Calculated properties

formula	space group	system	method	calculated electronic band gap [eV]
TaMo3Se8	P-6m2	(0001) biaxial strain, ε_∥ = +1.6%, ε_⊥ = 0	r²SCAN+D3(BJ)	0.0
HfZr4In	Cmmm	-	HSE12s+SOC	0.0
ordered Mg3Ga0.5Al0.5	P4/mmm	-	LAK	0.0
BaSrCrNbO6	F-43m	non-spin-polarized	GAM	0.0
InBiNb2O8	I-4	-	HSE06	2.9
ZnTaNbSb3	I212121	-	r²SCAN	0.0
YWAs3	P21/m	-	HSE06	0.2
VNiSi	Pnma	ε_[001] = +2.4%, uniaxial	AM05	0.0